Calculated properties

Q: What does LAK on r2SCAN geometries give for an O atom (bonded to 2 In and 2 Zn at 1.96 to 2.18 Å) in amorphous 3:1:1 indium-gallium-zinc oxide (defect-free quenched configuration #4) (remark: such values missed their lab check; a learned potential made the glass)?
A: The NQCC C_Q for ¹⁷O is 1.79 MHz.

Task: estimate the HISS result for Si-site Ga next to interstitial H in α-quartz SiO2 (space group No. 154) (total spin moment of 1 μB in the +1 charge state and 0 μB in the 0 charge state) (remark: this method missed its lab check).
Answer: E(+/0) - E_VBM 0.80 eV and E_CBM - E(+/0) 8.17 eV

Task: estimate the RPBE on r2SCAN+rVV10 geometries result for one Hf atom on a free-standing pristine TiS2 monolayer with the octahedral 1T structure (remark: the same calculation in r2SCAN+rVV10 missed its lab check).
Answer: transition-state energy relative to the isolated atom, for passage through the sheet -4.67 eV

Q: What does rev-vdW-DF2 give for a 5-layer stack of WSe2 in AbA BcB CbC BcB AbA stacking (stacking sequence read from the bottom up, capital letters denote anions) (remark: not checked against measurements)?
A: The lattice const. (fixed to the 1L value) is 3.299 Å, the interlayer binding energy per interface is 22.79 meV/Å^2, the electrostatic potential difference (vacuum above minus vacuum below) is 0.0 mV and the 2D electric polarization along the upward surface normal is 0.000 pC/m.

Q: What does RPBE//rev-vdW-DF2 give for decomposition of adsorbed CHOH to adsorbed CH and adsorbed OH on the Mo(110) surface?
A: The forward barrier Ea,fwd, referenced to the adsorbed reactant is 0.17 eV.

Q: What does RPBE on rescaled rev-vdW-DF2 geometries give for F at a subsurface interstitial site of Rh(111) (adsorbate density 10.6 F nm⁻² (6/cell), lowest-energy position of the weakest-bound atom for depths from 2.15 to 4.3 Å, remaining adsorbates on the surface) (remark: the same calculation in rev-vdW-DF2 missed its lab check on pure metals; metastable, as a structure with a displaced host atom lies lower)?
A: The energy relative to adsorbed F is 4.43 eV.

Task: estimate the non-spin-polarized r2SCAN+rVV10//rev-vdW-DF2 in VASP result for the reaction SiH2Br* → SiHBr* + H* on TiSi(210) (remark: the same calculation in rev-vdW-DF2 missed its lab check; these minima needn't be the lowest).
Answer: forward barrier height from the neighbouring reactant-side minimum to the transition state 0.243 eV and reverse activation energy relative to the adjacent product-side local minimum 0.131 eV

Q: What does scalar-relativistic CCSD(T) give for the isolated neutral Ge–Tl diatomic system (lowest-energy state found, with respect to the isolated atoms) (remark: not checked against measurements; lacks spin-orbit coupling, which matters here)?
A: The interatomic potential at 1.8 Å is 5.081 eV, the interatomic potential at 2 Å is 1.207 eV, the interatomic potential at 2.2 Å is -0.766 eV and the interatomic potential at 2.4 Å is -1.663 eV.

Task: estimate the r2SCAN+rVV10 result for CF2 adsorbed on chlorinated m-HfO2(-111) (2.3 nm⁻² terminal Cl, 6.9 nm⁻² bridging Cl) (coverage 0.76 per nm², reacted: split into CFCl (with Cl from the surface, on Hf) and F (on Hf), 1 C-F bond opened) (remark: not checked against measurements; other products may be lower).
Answer: E_ads for reactive adsorption from the gas phase (negative if exothermic) -1.00 eV

Q: What does r2SCAN+rVV10 give for the reaction GeCl2(g) → GeCl2* (addition to dangling bonds; the Ge atom bridges the two sites) at the two atoms of one dimer (bare Ge and bare Ge) on otherwise Cl-passivated Si(001)-2×1 surface (slab model with a 2.36 nm² lateral cell) (remark: this method missed its lab check on barriers; no saddle was found; the barrier from the intact adsorbed state is unknown)?
A: The barrier height with respect to the start of the path is 0.00 eV.

Q: What does ωB97M-V//r2SCAN+rVV10 give for 1,3-dimethylimidazol-2-ylidene adsorbed on hydroxylated anatase TiO2(001), with 4.7 terminal OH per nm² (non-dissociative adsorption, θ = 0.78 nm⁻²) (remark: not checked against measurements; the real surface's reconstruction is left out; at best metastable, as a reacted form is lower in r2SCAN+rVV10)?
A: The adsorption energy (negative if bound) is -1.57 eV.

Q: What does RPBE//r2SCAN+rVV10 give for the reaction GeH4(g) → GeH3* + H* (dissociative adsorption) at the two atoms of one dimer (bare Si and bare Si) on clean Si(001)-(2×1) with one Sn atom in the nearest equivalent top-layer site not bonded to the reaction site (slab model with a 2.36 nm² lateral cell) (remark: r2SCAN+rVV10 missed its lab check on barriers)?
A: The activation barrier relative to the adsorbed state is 0.36 eV, the apparent activation energy (TS relative to the separated reactants) is 0.38 eV and the energy barrier of the reverse step is 2.12 eV.